DFT results

* Y₂ZnInAl (P2₁/m, No. 11): DFT-r2SCAN electrons per atom (filled shells, Y 4d) 2.2, band centre from the Fermi level (filled shells, Y 4d) -1.73 eV, electrons per atom (filled shells, Zn 3d) 9.9, band centre from the Fermi level (filled shells, Zn 3d) -7.46 eV, electrons per atom (filled shells, In 5s) 1.1, band centre from the Fermi level (filled shells, In 5s) -5.95 eV
* Rb₃Bi₂Br₃Cl₆ (P321, No. 150): r²SCAN+rVV10 electrons per atom (filled shells, Rb 4p) 6.0, band centre from the valence band top (filled shells, Rb 4p) -9.85 eV, electrons per atom (filled shells, Bi 6s) 2.0, band centre from the valence band top (filled shells, Bi 6s) -9.30 eV, electrons per atom (filled shells, Bi 6p) 1.9, electrons per atom (filled shells, Br 4p) 5.5
* Mg₂VNi₃Sb₃ (Cc, No. 9): DFT-r2SCAN electrons per atom (filled shells, Sb 5p) 4.1, band centre from the valence band top (filled shells, Sb 5p) -3.75 eV
* Na₂PuSe₂S (C2/m, No. 12): DFT-r2SCAN electrons per atom (filled shells, Pu 6d) 2.4, electrons per atom (filled shells, Pu 5f) 5.1, band centre from the valence band top (filled shells, Pu 5f) -1.34 eV, electrons per atom (filled shells, Se 4p) 4.7, band centre from the valence band top (filled shells, Se 4p) -1.62 eV, electrons per atom (filled shells, S 3p) 4.7
* C₈H₃F₂NO (P2₁2₁2₁, No. 19): r²SCAN+rVV10 electrons per atom (filled shells, N 2p) 3.5, band centre from the valence band top (filled shells, N 2p) -2.86 eV, electrons per atom (filled shells, F 2p) 5.2, band centre from the valence band top (filled shells, F 2p) -5.98 eV
* Cs2MgPu2Se6 (C2/m): r²SCAN+rVV10 electrons per atom (filled shells, Cs 5p) 6.0, band centre from the valence band top (filled shells, Cs 5p) -8.32 eV, electrons per atom (filled shells, Pu 6d) 2.4, electrons per atom (filled shells, Pu 5f) 5.1, band centre from the valence band top (filled shells, Pu 5f) -1.31 eV, electrons per atom (filled shells, Se 4p) 4.7
* potassium tellurate(VI) (Fddd, No. 70): DFT-r2SCAN electrons per atom (filled shells, K 3p) 6.0, band centre from the valence band top (filled shells, K 3p) -10.67 eV, electrons per atom (filled shells, Te 5s) 0.7, band centre from the valence band top (filled shells, Te 5s) -7.43 eV, electrons per atom (filled shells, Te 5p) 1.4, band centre from the valence band top (filled shells, Te 5p) -3.49 eV
* ZrMnPt₆ (P4/mmm, No. 123): DFT-r2SCAN electrons per atom (filled shells, Zr 4d) 2.9, band centre from the Fermi level (filled shells, Zr 4d) -3.67 eV, electrons per atom (filled shells, Mn 3d) 5.4, band centre from the Fermi level (filled shells, Mn 3d) -2.90 eV, electrons per atom (filled shells, Pt 5d) 9.0, band centre from the Fermi level (filled shells, Pt 5d) -3.47 eV
* Rh₄Ga₃Sn (I4/mmm, No. 139): DFT-r2SCAN electrons per atom (filled shells, Sn 5s) 1.1, band centre from the Fermi level (filled shells, Sn 5s) -9.09 eV, electrons per atom (filled shells, Sn 5p) 2.4, band centre from the Fermi level (filled shells, Sn 5p) -4.95 eV
* Rb₃TlBe₂F₈ (P3̄m1, No. 164): DFT-r2SCAN electrons per atom (filled shells, F 2p) 5.7, band centre from the valence band top (filled shells, F 2p) -2.24 eV
* epsilon-zirconium(II) hydride: DFT-r2SCAN electrons per atom (filled shells, Zr 4d) 3.2, band centre from the Fermi level (filled shells, Zr 4d) -3.29 eV, electrons per atom (filled shells, H 1s) 1.1, band centre from the Fermi level (filled shells, H 1s) -6.33 eV
* Sm3Cu3Sb4 (I-43d): DFT-r2SCAN electrons per atom (filled shells, Sb 5p) 3.8, band centre from the valence band top (filled shells, Sb 5p) -2.74 eV
* La2Rh2O7 (Fd-3m): DFT-r2SCAN electrons per atom (filled shells, O 2p) 4.8, band centre from the Fermi level (filled shells, O 2p) -3.42 eV
* MnPt3Cu (Cmcm): DFT-r2SCAN electrons per atom (filled shells, Mn 3d) 5.5, band centre from the Fermi level (filled shells, Mn 3d) -2.94 eV, electrons per atom (filled shells, Pt 5d) 9.1, band centre from the Fermi level (filled shells, Pt 5d) -3.27 eV, electrons per atom (filled shells, Cu 3d) 9.7, band centre from the Fermi level (filled shells, Cu 3d) -2.47 eV
* Gd₂LuSbO₇ (Imma, No. 74): DFT-r2SCAN electrons per atom (filled shells, Lu 4f) 14, band centre from the valence band top (filled shells, Lu 4f) -1.63 eV, electrons per atom (filled shells, Sb 5s) 0.7, band centre from the valence band top (filled shells, Sb 5s) -8.35 eV, electrons per atom (filled shells, Sb 5p) 1.1, band centre from the valence band top (filled shells, Sb 5p) -5.08 eV
* Ta₃Ga₇ (C2/m, No. 12): DFT-r2SCAN electrons per atom (filled shells, Ta 5d) 4.3, band centre from the Fermi level (filled shells, Ta 5d) -2.91 eV, electrons per atom (filled shells, Ga 4s) 1.0, band centre from the Fermi level (filled shells, Ga 4s) -7.40 eV, electrons per atom (filled shells, Ga 4p) 2.1, band centre from the Fermi level (filled shells, Ga 4p) -4.72 eV
* GdTc₃O₁₂ (R3c, No. 161): DFT-r2SCAN electrons per atom (filled shells, O 2p) 4.6, band centre from the valence band top (filled shells, O 2p) -1.60 eV
* La2CuGaS5 (Cmc21): DFT-r2SCAN electrons per atom (filled shells, La 5d) 1.8, electrons per atom (filled shells, La 4f) 0.2, band centre from the valence band top (filled shells, La 4f) -1.87 eV, electrons per atom (filled shells, Cu 3d) 9.7, band centre from the valence band top (filled shells, Cu 3d) -1.77 eV, electrons per atom (filled shells, Ga 4s) 1.0
* protactinium(V) fluoride (I4/m, No. 87): r²SCAN+rVV10 electrons per atom (filled shells, Pa 6d) 1.2, band centre from the valence band top (filled shells, Pa 6d) -2.62 eV, electrons per atom (filled shells, Pa 5f) 1.4, band centre from the valence band top (filled shells, Pa 5f) -1.49 eV, electrons per atom (filled shells, F 2p) 5.3, band centre from the valence band top (filled shells, F 2p) -1.66 eV
* FePt₁₂Zn₃ (P4/mmm, No. 123): DFT-r2SCAN electrons per atom (filled shells, Fe 3d) 6.4, band centre from the Fermi level (filled shells, Fe 3d) -4.13 eV, electrons per atom (filled shells, Pt 5d) 9.0, band centre from the Fermi level (filled shells, Pt 5d) -3.44 eV, electrons per atom (filled shells, Zn 3d) 10, band centre from the Fermi level (filled shells, Zn 3d) -7.14 eV
* ordered LaAg₂Ga₁.₅Al₀.₅ (P4̄m2, No. 115): DFT-r2SCAN electrons per atom (filled shells, La 5d) 2.1, band centre from the Fermi level (filled shells, La 5d) -2.02 eV, electrons per atom (filled shells, La 4f) 0.1, band centre from the Fermi level (filled shells, La 4f) -1.56 eV, electrons per atom (filled shells, Ag 4d) 9.7, band centre from the Fermi level (filled shells, Ag 4d) -5.29 eV
* Fe₃S (I4̄, No. 82): DFT-r2SCAN electrons per atom (filled shells, Fe 3d) 6.8, band centre from the Fermi level (filled shells, Fe 3d) -3.03 eV, electrons per atom (filled shells, S 3p) 4.8, band centre from the Fermi level (filled shells, S 3p) -6.80 eV
* BaCu₂MnCl₈ (C2/m, No. 12): r²SCAN+U+rVV10 electrons per atom (filled shells, Ba 5p) 6.0, band centre from the valence band top (filled shells, Ba 5p) -11.59 eV, electrons per atom (filled shells, Cu 3d) 9.3, band centre from the valence band top (filled shells, Cu 3d) -3.68 eV, electrons per atom (filled shells, Mn 3d) 5.2, band centre from the valence band top (filled shells, Mn 3d) -2.98 eV
* Ca₃Al₂As₄ (C2/c, No. 15): DFT-r2SCAN electrons per atom (filled shells, Al 3p) 1.9, electrons per atom (filled shells, As 4s) 1.6, band centre from the valence band top (filled shells, As 4s) -10.55 eV, electrons per atom (filled shells, As 4p) 4.5, band centre from the valence band top (filled shells, As 4p) -2.28 eV
* Zr4AlPN2 (P-6m2): DFT-r2SCAN electrons per atom (filled shells, Zr 4d) 2.8, band centre from the Fermi level (filled shells, Zr 4d) -3.15 eV, electrons per atom (filled shells, Al 3p) 2.2, band centre from the Fermi level (filled shells, Al 3p) -2.42 eV, electrons per atom (filled shells, P 3p) 3.8, band centre from the Fermi level (filled shells, P 3p) -3.63 eV
* MgRu₂O₈ (P1, No. 1): r²SCAN+rVV10 electrons per atom (filled shells, Ru 4d) 5.2, band centre from the valence band top (filled shells, Ru 4d) -6.75 eV, electrons per atom (filled shells, O 2p) 4.7, band centre from the valence band top (filled shells, O 2p) -4.07 eV
* Y₂NiPd (Pmn2₁, No. 31): DFT-r2SCAN electrons per atom (filled shells, Y 4d) 2.0, band centre from the Fermi level (filled shells, Y 4d) -2.08 eV, electrons per atom (filled shells, Ni 3d) 8.9, band centre from the Fermi level (filled shells, Ni 3d) -1.60 eV, electrons per atom (filled shells, Pd 4d) 9.3, band centre from the Fermi level (filled shells, Pd 4d) -3.66 eV
* 6H-perovskite Ba₃TiIr₂O₉: DFT-r2SCAN electrons per atom (filled shells, O 2p) 5.0, band centre from the Fermi level (filled shells, O 2p) -3.99 eV
* CaGaGe₃ (P2₁/m, No. 11): DFT-r2SCAN electrons per atom (filled shells, Ga 4s) 1.1, band centre from the Fermi level (filled shells, Ga 4s) -7.43 eV, electrons per atom (filled shells, Ga 4p) 2.1, band centre from the Fermi level (filled shells, Ga 4p) -4.34 eV, electrons per atom (filled shells, Ge 4s) 1.4, band centre from the Fermi level (filled shells, Ge 4s) -9.14 eV
* C4H7AsO2S2 (Fdd2): r²SCAN+rVV10 electrons per atom (filled shells, C 2p) 2.8, band centre from the valence band top (filled shells, C 2p) -5.64 eV, electrons per atom (filled shells, H 1s) 0.6, band centre from the valence band top (filled shells, H 1s) -5.85 eV, electrons per atom (filled shells, As 4s) 1.7, band centre from the valence band top (filled shells, As 4s) -9.18 eV
* La₃Pd₂Sn₇ (Cmmm, No. 65): DFT-r2SCAN electrons per atom (filled shells, La 5d) 2.2, band centre from the Fermi level (filled shells, La 5d) -2.33 eV, electrons per atom (filled shells, La 4f) 0.2, band centre from the Fermi level (filled shells, La 4f) -1.34 eV, electrons per atom (filled shells, Pd 4d) 9.3, band centre from the Fermi level (filled shells, Pd 4d) -3.76 eV
* Pb₃Mg₃(TeO₆)(PO₄)₂ (P321, No. 150): DFT-r2SCAN electrons per atom (filled shells, Te 5s) 0.7, band centre from the valence band top (filled shells, Te 5s) -9.11 eV, electrons per atom (filled shells, Te 5p) 1.2, band centre from the valence band top (filled shells, Te 5p) -5.03 eV, electrons per atom (filled shells, O 2p) 5.1, band centre from the valence band top (filled shells, O 2p) -2.45 eV